Calculated properties

wurtzite Al0.75Sc0.25N with Ga on 16.7% of the cation sites, (0001) film at +3% biaxial strain, one quasi-random Al28Sc12Ga8N48 cell; r2SCAN+rVV10; mean Born effective charge of Al (perpendicular to c): 2.63 e; mean Born effective charge of Al (along c): 2.78 e; mean Born effective charge of Ga (perpendicular to c): 2.70 e; mean Born effective charge of Ga (along c): 2.86 e; mean Born effective charge of Sc (perpendicular to c): 2.96 e; mean Born effective charge of Sc (along c): 3.40 e
wurtzite Al0.75Sc0.25N with 8.33% Ga on the cation sublattice, (0001)-oriented film at 0% biaxial strain, single Al32Sc12Ga4N48 special quasirandom structure; r2SCAN+rVV10; mean Born effective charge of Al (perpendicular to c): 2.61 e; mean Born effective charge of Al (along c): 2.73 e; mean Born effective charge of Ga (perpendicular to c): 2.65 e; mean Born effective charge of Ga (along c): 2.76 e; mean Born effective charge of Sc (perpendicular to c): 2.99 e; mean Born effective charge of Sc (along c): 3.25 e
Al-doped tetragonal (P42/nmc) HfO2 with Al on 6.25% of cation sites and compensating vacancies on 1.56% of O sites, +1% biaxial strain relative to the polar phase's (001) plane, lowest-energy orientation for this phase, one Hf30Al2O63 SQS cell; r2SCAN+rVV10 (remark: the tetragonal cell is distorted, and is tetragonal only on average); mean Born effective charge of Al: 3.08 e; mean Born effective charge of Hf: 5.15 e; mean Born effective charge of O: -2.55 e
wurtzite AlN with Sr on 8.33% of the cation sites and Ti on 8.33% of the cation sites, stress-free, one quasi-random Al40Sr4Ti4N48 cell; r2SCAN+rVV10; mean Born effective charge of Al (perpendicular to c): 2.59 e; mean Born effective charge of Al (along c): 2.74 e; mean Born effective charge of Sr (perpendicular to c): 2.32 e; mean Born effective charge of Sr (along c): 2.49 e; mean Born effective charge of Ti (perpendicular to c): 3.51 e; mean Born effective charge of Ti (along c): 3.91 e
Al-doped tetragonal (P42/nmc) Hf0.5Zr0.5O2 with Al on 6.25% of cation sites and compensating vacancies on 1.56% of O sites, -2% biaxial strain relative to the polar phase's (111) plane, lowest-energy orientation for this phase, one Hf15Zr15Al2O63 SQS cell; r2SCAN+rVV10 (remark: the tetragonal cell is distorted, and is tetragonal only on average); mean Born effective charge of Al: 3.31 e; mean Born effective charge of Hf: 5.14 e; mean Born effective charge of Zr: 5.26 e; mean Born effective charge of O: -2.58 e
wurtzite AlN with Zn on 8.33% of the cation sites and Sn on 8.33% of the cation sites, stress-free, one quasi-random Al40Zn4Sn4N48 cell; r2SCAN+rVV10; mean Born effective charge of Al (perpendicular to c): 2.56 e; mean Born effective charge of Al (along c): 2.70 e; mean Born effective charge of Zn (perpendicular to c): 1.79 e; mean Born effective charge of Zn (along c): 1.94 e; mean Born effective charge of Sn (perpendicular to c): 3.18 e; mean Born effective charge of Sn (along c): 3.57 e
aluminum-doped monoclinic HfO2 (P21/c) with a dopant cation fraction of 12.5%, compensating oxygen vacancies at a site fraction of 3.12% and the dopants filling neighboring cation planes one by one along the polar phase's c direction, fully relaxed Hf28Al4O62 supercell; r2SCAN+rVV10; mean Born effective charge of Al: 3.26 e; mean Born effective charge of Hf: 5.03 e; mean Born effective charge of O: -2.48 e
wurtzite AlN co-doped with Ca (25% of cation sites) and Si (25% of cation sites), σ = 0, single SQS configuration, Al24Ca12Si12N48; r2SCAN+rVV10; mean Born effective charge of Al (perpendicular to c): 2.61 e; mean Born effective charge of Al (along c): 2.73 e; mean Born effective charge of Ca (perpendicular to c): 2.21 e; mean Born effective charge of Ca (along c): 2.26 e; mean Born effective charge of Si (perpendicular to c): 3.14 e; mean Born effective charge of Si (along c): 3.11 e
polar orthorhombic (Pca21) Hf0.5Zr0.5O2 with Al on 12.5% of the cation sites and F on 6.25% of the anion sites, σ = 0, single SQS configuration, Hf14Zr14Al4O60F4; r2SCAN+rVV10 (remark: a more distorted form of the stress-free polar phase is lower); mean Born effective charge of Al: 3.35 e; mean Born effective charge of Hf: 5.13 e; mean Born effective charge of Zr: 5.24 e; mean Born effective charge of O: -2.54 e; mean Born effective charge of F: -1.51 e
wurtzite Al0.67Sc0.33N with 16.7% Ga on the cation sublattice, (0001)-oriented film at +1% biaxial strain, single Al24Sc16Ga8N48 special quasirandom structure; r2SCAN+rVV10; mean Born effective charge of Al (perpendicular to c): 2.65 e; mean Born effective charge of Al (along c): 2.75 e; mean Born effective charge of Sc (perpendicular to c): 3.00 e; mean Born effective charge of Sc (along c): 3.32 e; mean Born effective charge of Ga (perpendicular to c): 2.67 e; mean Born effective charge of Ga (along c): 2.89 e
wurtzite AlN with 41.7% Y on the cation sublattice, σ = 0, single SQS configuration, Al28Y20N48; r2SCAN+rVV10; mean Born effective charge of Al (perpendicular to c): 2.64 e; mean Born effective charge of Al (along c): 2.74 e; mean Born effective charge of Y (perpendicular to c): 3.17 e; mean Born effective charge of Y (along c): 3.32 e; mean Born effective charge of N (perpendicular to c): -2.86 e; mean Born effective charge of N (along c): -2.98 e
wurtzite AlN with 8.33% Gd on the cation sublattice, (0001)-oriented film at +2% biaxial strain, single Al44Gd4N48 special quasirandom structure; r2SCAN+rVV10; mean Born effective charge of Al (perpendicular to c): 2.57 e; mean Born effective charge of Al (along c): 2.74 e; mean Born effective charge of Gd (perpendicular to c): 3.15 e; mean Born effective charge of Gd (along c): 3.43 e; mean Born effective charge of N (perpendicular to c): -2.62 e; mean Born effective charge of N (along c): -2.79 e
wurtzite AlN with 4.17% Sb on the cation sublattice, σ = 0, single SQS configuration, Al46Sb2N48; r2SCAN+rVV10; mean Born effective charge of Al (perpendicular to c): 2.57 e; mean Born effective charge of Al (along c): 2.73 e; mean Born effective charge of Sb (perpendicular to c): 2.25 e; mean Born effective charge of Sb (along c): 3.13 e; mean Born effective charge of N (perpendicular to c): -2.56 e; mean Born effective charge of N (along c): -2.74 e
columnar-ordered B-substituted wurtzite AlN (B on 8.33% of cation sites, filled columns parallel to the c axis), fully relaxed Al44B4N48 supercell; r2SCAN+rVV10; mean Born effective charge of Al (perpendicular to c): 2.53 e; mean Born effective charge of Al (along c): 2.71 e; mean Born effective charge of B (perpendicular to c): 2.36 e; mean Born effective charge of B (along c): 2.31 e; mean Born effective charge of N (perpendicular to c): -2.52 e; mean Born effective charge of N (along c): -2.67 e
wurtzite Al0.67Sc0.33N with 8.33% Ga on the cation sublattice, σ = 0, single SQS configuration, Al28Sc16Ga4N48; r2SCAN+rVV10; mean Born effective charge of Al (perpendicular to c): 2.64 e; mean Born effective charge of Al (along c): 2.76 e; mean Born effective charge of Sc (perpendicular to c): 3.00 e; mean Born effective charge of Sc (along c): 3.25 e; mean Born effective charge of Ga (perpendicular to c): 2.65 e; mean Born effective charge of Ga (along c): 2.85 e
wurtzite Al0.75Sc0.25N with B on 8.33% of the cation sites, (0001) film at +1% biaxial strain, one quasi-random Al32Sc12B4N48 cell; r2SCAN+rVV10; mean Born effective charge of Al (perpendicular to c): 2.62 e; mean Born effective charge of Al (along c): 2.78 e; mean Born effective charge of B (perpendicular to c): 2.17 e; mean Born effective charge of B (along c): 2.65 e; mean Born effective charge of Sc (perpendicular to c): 3.03 e; mean Born effective charge of Sc (along c): 3.28 e
wurtzite AlN co-doped with Be (25% of cation sites) and Ti (25% of cation sites), σ = 0, single SQS configuration, Al24Be12Ti12N48; r2SCAN+rVV10; mean Born effective charge of Al (perpendicular to c): 2.71 e; mean Born effective charge of Al (along c): 2.90 e; mean Born effective charge of Be (perpendicular to c): 1.91 e; mean Born effective charge of Be (along c): 1.92 e; mean Born effective charge of Ti (perpendicular to c): 3.55 e; mean Born effective charge of Ti (along c): 4.14 e
wurtzite Al0.67Sc0.33N with Zn on 4.17% of the cation sites and O on 4.17% of the anion sites, stress-free, one quasi-random Al30Sc16Zn2N46O2 cell; r2SCAN+rVV10; mean Born effective charge of Al (perpendicular to c): 2.64 e; mean Born effective charge of Al (along c): 2.76 e; mean Born effective charge of Sc (perpendicular to c): 3.01 e; mean Born effective charge of Sc (along c): 3.34 e; mean Born effective charge of Zn (perpendicular to c): 1.86 e; mean Born effective charge of Zn (along c): 1.96 e
wurtzite AlN co-doped with Mg (8.33% of cation sites) and V (4.17% of cation sites), σ = 0, single SQS configuration, Al42Mg4V2N48; r2SCAN+rVV10; mean Born effective charge of Al (perpendicular to c): 2.58 e; mean Born effective charge of Al (along c): 2.73 e; mean Born effective charge of Mg (perpendicular to c): 1.86 e; mean Born effective charge of Mg (along c): 1.99 e; mean Born effective charge of V (perpendicular to c): 2.99 e; mean Born effective charge of V (along c): 3.55 e
wurtzite AlN with Y on 16.7% of the cation sites, (0001) film at +2% biaxial strain, one quasi-random Al40Y8N48 cell; r2SCAN+rVV10; mean Born effective charge of Al (perpendicular to c): 2.58 e; mean Born effective charge of Al (along c): 2.72 e; mean Born effective charge of Y (perpendicular to c): 3.16 e; mean Born effective charge of Y (along c): 3.47 e; mean Born effective charge of N (perpendicular to c): -2.68 e; mean Born effective charge of N (along c): -2.85 e
wurtzite AlN co-doped with Ca (8.33% of cation sites) and Si (8.33% of cation sites), (0001)-oriented film at -2% biaxial strain, single Al40Ca4Si4N48 special quasirandom structure; r2SCAN+rVV10; mean Born effective charge of Al (perpendicular to c): 2.54 e; mean Born effective charge of Al (along c): 2.68 e; mean Born effective charge of Ca (perpendicular to c): 2.19 e; mean Born effective charge of Ca (along c): 2.22 e; mean Born effective charge of Si (perpendicular to c): 3.10 e; mean Born effective charge of Si (along c): 3.31 e
wurtzite Al0.67Sc0.33N with 8.33% Y on the cation sublattice, (0001)-oriented film at -3% biaxial strain, single Al28Sc16Y4N48 special quasirandom structure; r2SCAN+rVV10; mean Born effective charge of Al (perpendicular to c): 2.64 e; mean Born effective charge of Al (along c): 2.71 e; mean Born effective charge of Sc (perpendicular to c): 3.06 e; mean Born effective charge of Sc (along c): 3.20 e; mean Born effective charge of Y (perpendicular to c): 3.28 e; mean Born effective charge of Y (along c): 3.35 e
wurtzite AlN co-doped with Ca (4.17% of cation sites) and Ta (2.08% of cation sites), σ = 0, single SQS configuration, Al45Ca2TaN48; r2SCAN+rVV10; mean Born effective charge of Al (perpendicular to c): 2.55 e; mean Born effective charge of Al (along c): 2.71 e; mean Born effective charge of Ca (perpendicular to c): 2.15 e; mean Born effective charge of Ca (along c): 2.21 e; mean Born effective charge of Ta (perpendicular to c): 3.70 e; mean Born effective charge of Ta (along c): 4.40 e
wurtzite AlN with 50% Ga on the cation sublattice, σ = 0, single SQS configuration, Al24Ga24N48; r2SCAN+rVV10; mean Born effective charge of Al (perpendicular to c): 2.57 e; mean Born effective charge of Al (along c): 2.71 e; mean Born effective charge of Ga (perpendicular to c): 2.58 e; mean Born effective charge of Ga (along c): 2.71 e; mean Born effective charge of N (perpendicular to c): -2.57 e; mean Born effective charge of N (along c): -2.71 e
wurtzite AlN co-doped with Mg (25% of cation sites) and Ta (12.5% of cation sites), (0001)-oriented film at +1% biaxial strain, single Al30Mg12Ta6N48 special quasirandom structure; r2SCAN+rVV10; mean Born effective charge of Al (perpendicular to c): 2.64 e; mean Born effective charge of Al (along c): 2.75 e; mean Born effective charge of Ta (perpendicular to c): 3.74 e; mean Born effective charge of Ta (along c): 4.53 e; mean Born effective charge of Mg (perpendicular to c): 1.82 e; mean Born effective charge of Mg (along c): 2.04 e
wurtzite Al0.67Sc0.33N with Y on 4.17% of the cation sites, stress-free, one quasi-random Al30Sc16Y2N48 cell; r2SCAN+rVV10; mean Born effective charge of Al (perpendicular to c): 2.65 e; mean Born effective charge of Al (along c): 2.75 e; mean Born effective charge of Sc (perpendicular to c): 3.01 e; mean Born effective charge of Sc (along c): 3.27 e; mean Born effective charge of Y (perpendicular to c): 3.23 e; mean Born effective charge of Y (along c): 3.38 e
wurtzite AlN co-doped with Mg (25% of cation sites) and W (8.33% of cation sites), σ = 0, single SQS configuration, Al32Mg12W4N48; r2SCAN+rVV10; mean Born effective charge of Al (perpendicular to c): 2.62 e; mean Born effective charge of Al (along c): 2.76 e; mean Born effective charge of W (perpendicular to c): 3.35 e; mean Born effective charge of W (along c): 4.16 e; mean Born effective charge of Mg (perpendicular to c): 1.88 e; mean Born effective charge of Mg (along c): 2.05 e
Al+W co-substituted Hf0.5Zr0.5O2 with the tetragonal P42/nmc structure (cation-site fractions: 12.5% Al, 6.25% W), σ = 0, single SQS configuration, Hf13Zr13Al4W2O64; r2SCAN+rVV10 (remark: the tetragonal cell is distorted, and is tetragonal only on average); mean Born effective charge of Al: 3.28 e; mean Born effective charge of Hf: 5.23 e; mean Born effective charge of Zr: 5.29 e; mean Born effective charge of W: 6.49 e; mean Born effective charge of O: -2.54 e
wurtzite AlN with 25% Yb on the cation sublattice, σ = 0, single SQS configuration, Al36Yb12N48; r2SCAN+rVV10; mean Born effective charge of Al (perpendicular to c): 2.60 e; mean Born effective charge of Al (along c): 2.71 e; mean Born effective charge of Yb (perpendicular to c): 2.93 e; mean Born effective charge of Yb (along c): 3.23 e; mean Born effective charge of N (perpendicular to c): -2.68 e; mean Born effective charge of N (along c): -2.84 e
wurtzite Al0.67Sc0.33N co-doped with Mg (4.17% of cation sites) and Si (4.17% of cation sites), σ = 0, single SQS configuration, Al28Sc16Si2Mg2N48; r2SCAN+rVV10; mean Born effective charge of Al (perpendicular to c): 2.65 e; mean Born effective charge of Al (along c): 2.77 e; mean Born effective charge of Sc (perpendicular to c): 2.97 e; mean Born effective charge of Sc (along c): 3.22 e; mean Born effective charge of Si (perpendicular to c): 3.19 e; mean Born effective charge of Si (along c): 3.47 e
wurtzite AlN with Y on 8.33% of the cation sites, (0001) film at 0% biaxial strain, one quasi-random Al44Y4N48 cell; r2SCAN+rVV10; mean Born effective charge of Al (perpendicular to c): 2.55 e; mean Born effective charge of Al (along c): 2.70 e; mean Born effective charge of Y (perpendicular to c): 3.20 e; mean Born effective charge of Y (along c): 3.35 e; mean Born effective charge of N (perpendicular to c): -2.61 e; mean Born effective charge of N (along c): -2.76 e
aluminum- and fluorine-doped tetragonal HfO2 (space group P42/nmc) with Al on 6.25% of the cation sites and F on 3.12% of the anion sites, σ = 0, single SQS configuration, Hf30Al2O62F2; r2SCAN+rVV10 (remark: the cell is held, and may deform if free); mean Born effective charge of Al: 3.23 e; mean Born effective charge of Hf: 5.19 e; mean Born effective charge of O: -2.57 e; mean Born effective charge of F: -1.51 e